Simulation summary

- CuPt-ordered InP0.5As0.5, +1.5% isotropic strain within the (0001) plane: GGA-PBE perpendicular strain ε⊥ along the (0001) normal -0.848 %
- rhombohedral PbSi4C5 (R3m), +2.4% isotropic strain within the (0001) plane: GGA-PBE perpendicular strain ε⊥ along the (0001) normal -0.529 %
- trigonal SnGe9Si2 (P3m1), -2.4% isotropic strain within the (0001) plane: GGA-PBEsol perpendicular strain ε⊥ along the (0001) normal 1.400 %
- rhombohedral ordered Mg0.5Zn0.5O (R3m), -1.2% isotropic strain within the (0001) plane: r²SCAN perpendicular strain ε⊥ along the (0001) normal 0.875 %